At the PBE0-D3(BJ) level, the gas-phase reaction TaF4(NHMe) → TaF4 + NHMe shows a Ta-N distance to the leaving ligand in the reactant of 1.937 Å, a total Wiberg-Mayer bond order to the leaving ligand of 1.14, a relaxed force constant of the bond that breaks of 422 N/m, a Bader charge on the leaving ligand in the reactant of -0.42 e and an electronic dissociation energy to unrelaxed fragments of 433 kJ/mol.
According to PBE0-D3(BJ), the gas-phase reaction TaCl3(NH2)2 → TaCl3(NH2) + NH2 has a Ta-N distance to the leaving ligand in the reactant of 1.961 Å, a total Wiberg-Mayer bond order to the leaving ligand of 1.06, a relaxed force constant of the bond that breaks of 380 N/m, a Bader charge on the leaving ligand in the reactant of -0.48 e and an electronic dissociation energy to unrelaxed fragments of 442 kJ/mol.
At the PBE0-D3(BJ) level, the gas-phase reaction TaO(NEt2)3 → TaO(NEt2)2 + NEt2 shows a Ta-N distance to the leaving ligand in the reactant of 1.994 Å, a total Wiberg-Mayer bond order to the leaving ligand of 0.95, a relaxed force constant of the bond that breaks of 332 N/m, a Bader charge on the leaving ligand in the reactant of -0.53 e and an electronic dissociation energy to unrelaxed fragments of 416 kJ/mol.
At the PBE0-D3(BJ) level, the gas-phase reaction TaF5(NMe3) → TaF5 + NMe3 shows a Ta-N distance to the leaving ligand in the reactant of 2.376 Å, a total Wiberg-Mayer bond order to the leaving ligand of 0.34, a relaxed force constant of the bond that breaks of 106 N/m, a Bader charge on the leaving ligand in the reactant of 0.15 e and an electronic dissociation energy to unrelaxed fragments of 191 kJ/mol.